Calculated properties

initially bare W(110), after adsorbing 7.1 S per nm², 0.85 nm² cell by r2SCAN+rVV10 -> Bader charge state (average net charge) of newly added S attached to 3 W -0.80 e, mean S-W bond length for added S bonded to 3 W 2.430 angstrom
clean Ir(100) surface after uptake of 6.8 F atoms/nm², 1.18 nm² supercell by r2SCAN+rVV10 -> Bader charge state (average net charge) of newly added F attached to 2 Ir -0.58 e, mean F-Ir bond length for added F bonded to 2 Ir 2.079 angstrom
structurally rearranged, initially clean (001) face of monoclinic ZrO2 with 5.6 oxygen atoms per square nanometer each replaced by 2 F, 1.07 nm² supercell by r2SCAN+rVV10 -> Bader charge state (average net charge) of newly added F attached to 2 Zr -0.75 e, mean F-Zr bond length for added F bonded to 2 Zr 2.111 angstrom
H-passivated 4H-SiC(0001), one H per surface Si, after H→Br exchange of 1.0 atoms per nm², 0.98 nm² supercell by r2SCAN+rVV10 (remark: on the hexagonally stacked one of this polytype's two terraces) -> Bader charge state (average net charge) of newly added Br attached to 1 Si -0.71 e, mean Br-Si bond length for added Br bonded to 1 Si 2.246 angstrom
Ge(111):H with one H on every top-layer Ge atom, after uptake of 0.8 HF per nm², 1.25 nm² supercell by r2SCAN+rVV10 (remark: a rebuilt layer, which a real surface needn't reach) -> Bader charge state (average net charge) of newly added F attached to 1 Ge -0.73 e, mean F-Ge bond length for added F bonded to 1 Ge 1.774 angstrom
initially bare CoSi2(111), ending in a Si-Co-Si trilayer, after adsorbing 0.9 Cl per nm², 1.10 nm² cell by r2SCAN+rVV10 -> mean Bader partial charge of newly added chlorine bonded to 1 cobalt and 1 silicon -0.68 e, mean Cl-Co bond length for added Cl bonded to 1 Co and 1 Si 2.386 angstrom, mean Cl–Si distance for added Cl bonded to 1 Co and 1 Si 2.163 angstrom
F-substituted GaN(0001) (2.9 N per nm² → 3 F each, F/Ga_top = 3/4), 1.05 nm² supercell by r2SCAN+rVV10 (remark: a rebuilt layer, which a real surface needn't reach; the polar slab has an unscreened field) -> mean net Bader charge on added F coordinated to 2 Ga and lying more than 0.6 Å below at least one of them -0.77 e, average F-Ga bond length for added F bonded to 2 Ga (at least one of them more than 0.6 Å above the F) 1.951 angstrom
initially clean α-Al2O3(1-102) surface with 0.8 O atoms per nm² each replaced by 2 Br, 1.22 nm² supercell by r2SCAN+rVV10 -> Bader charge state (average net charge) of newly added Br attached to 1 Al -0.82 e, mean Br-Al bond length for added Br bonded to 1 Al 2.329 angstrom
initially clean anatase TiO2(001) after adsorption of 0.8 HCl/nm², 1.28 nm² supercell by r2SCAN+rVV10 (remark: a rebuilt layer, which a real surface needn't reach; the starting surface has a lower form) -> Bader charge state (average net charge) of newly added H attached to 1 O 0.63 e, mean H-O bond length for added H bonded to 1 O 0.980 angstrom
initially clean Si(100)-p(2×2) with buckled dimers after adsorption of 8.5 I atoms per nm², 1.18 nm² supercell by r2SCAN+rVV10 (remark: a rebuilt layer, which a real surface needn't reach) -> Bader charge state (average net charge) of newly added I attached to 1 Si -0.51 e, mean I-Si bond length for added I bonded to 1 Si 2.467 angstrom
initially bare rutile GeO2(110), after adsorbing 2.8 HBr per nm², 1.07 nm² cell by r2SCAN+rVV10 (remark: sensitive to the slab's thickness) -> Bader charge state (average net charge) of newly added H attached to 1 O 0.62 e, mean H-O bond length for added H bonded to 1 O 0.987 angstrom
hexagonal La2O3(0001) + 1.7 HCl/nm² (adsorbed on the bare surface), 1.20 nm² supercell by r2SCAN+rVV10 -> Bader charge state (average net charge) of newly added Cl attached to 3 La -0.78 e, mean Cl-La bond length for added Cl bonded to 3 La 3.093 angstrom
initially clean NbN(100) after adsorption of 2.6 H atoms per nm², 0.78 nm² supercell by r2SCAN+rVV10 -> Bader charge state (average net charge) of newly added H attached to 1 Nb -0.47 e, mean H-Nb bond length for added H bonded to 1 Nb 1.804 angstrom
AlN(0001) with every outermost Al singly capped (OH:H2O = 3:1), after adsorptive uptake of 6.0 HCl nm⁻², 1.00 nm² supercell by r2SCAN+rVV10 (remark: a rebuilt layer, which a real surface needn't reach; the polar slab has an unscreened field; the starting surface has a lower form) -> Bader charge state (average net charge) of newly added Cl attached to 1 Al -0.82 e, mean Cl-Al bond length for added Cl bonded to 1 Al 2.202 angstrom
initially bare β-Si3N4(10-10), after adsorbing 2.3 HBr per nm², 1.32 nm² cell by r2SCAN+rVV10 (remark: a rebuilt layer, which a real surface needn't reach) -> Bader charge state (average net charge) of newly added Br attached to 1 Si -0.73 e, mean Br-Si bond length for added Br bonded to 1 Si 2.210 angstrom